Calculations on Hf6CuTe2 [P-62m] with r2SCAN+D3(BJ)-ATM yield an average volume per atom of 20.4 Å³ per atom.
With MS1, we obtain for a (100) slab of ScHfIr<sub>2</sub> (film thickness ~9 Å, {110}-oriented with respect to the parent cubic axes) a near-Fermi-level density of states (DOS, window half-width ≈ 0.2 eV) of 0.597 states/eV per atom.
With WC, we obtain for CaF2-type PtGa<sub>2</sub> (remark: doubtful) a near-Fermi-level density of states (DOS, window half-width ≈ 0.4 eV) of 0.371 states/eV per atom.
With GGA-PBEsol, we obtain for a 2D form of HfZr<sub>2</sub>Se<sub>3</sub>Te<sub>3</sub> a WF of 5.02 eV.
Calculations on Ba<sub>2</sub>Au [I4/mcm, tetragonal] with GGA-PBEsol yield a lowest q = 0 optical phonon frequency ν<sub>opt</sub> (minus sign if imaginary) of 25.57 cm⁻¹.
With GGA-PBEsol, we obtain for the (10-10) surface plane of Zr<sub>2</sub>NiP<sub>2</sub> [P6<sub>3</sub>/mmc, hexagonal] (d<sub>slab</sub> = 13.0 Å) a surface energy γ of 2.37 J/m^2.
With r²SCAN, we obtain for the (0001) surface plane of NbRu<sub>3</sub> [P6<sub>3</sub>/mmc, hexagonal] (d<sub>slab</sub> = 8.7 Å) a calculated bandgap of 0.00 eV. Experiment gives bulk NbRu3 (phase not stated) a band gap of 0 eV (a metal, no gap).
With GGA-PBEsol, we obtain for a neutral F interstitial in LiTl2FeF6 [Fm-3m] (30-atom cell) a total spin magnetic moment of the cell of 14 Bohr magnetons and a highest spin magnetic moment among all atomic sites of 3.978 Bohr magnetons.
With r²SCAN, we obtain for LuAgTe<sub>2</sub> [P-42<sub>1</sub>m, tetragonal] an average volume per atom of 28.7 Å³ per atom.
With rev-vdW-DF2, we obtain for Mg2VBr6 [C2/m] (remark: doubtful: differences from other cells or methods may come from unequal k-meshes, smearings or other settings) an effective mass of electrons of 1.70 m₀.
With EAM (force field), we obtain for TaNi<sub>5</sub> [Cmmm, orthorhombic] an average volume per atom of 11.6 Å³ per atom.
With r2SCAN+D3(BJ), we obtain for RbLiWO4 [I-4] a formation energy per atom of -2.41 eV per atom.
With GGA-PBEsol, we obtain for La substituting for Sr in SrYGa4 [I-4m2] (1 in 5) a near-Fermi-level density of states (DOS, window half-width ≈ 0.4 eV) of 0.560 states/eV per atom.
With HISS, we obtain for Mn<sub>2</sub>Pt<sub>10</sub>AsP [I4/mmm, tetragonal] a near-Fermi-level density of states (DOS, window half-width ≈ 0.4 eV) of 0.308 states/eV per atom, a spin polarization near E<sub>F</sub> of 1.15 % and a highest spin magnetic moment among all atomic sites of 4.504 Bohr magnetons.
Calculations on a phosphorus substitutional on oxygen (next to 3 Sn) in Mn<sub>2</sub>Sn<sub>3</sub>O<sub>8</sub> [C2/m, monoclinic] (1 of 16 replaced) with N12 yield a total spin magnetic moment of the cell of 19 Bohr magnetons and a highest spin magnetic moment among all atomic sites of 4.414 Bohr magnetons.
Calculations on ScZrNi2 [Fm-3m] with GGA-PBEsol yield a calculated bandgap of 0.00 eV.